## Tl recoil in GaAs under −0.95% strain
VASP (LDA) results
TDE: 12.5 eV
min. incident e⁻ energy for displacement: 695 keV
E_f(FP): 5.05 eV
relaxation volume of the defect pair: -4.63 Å³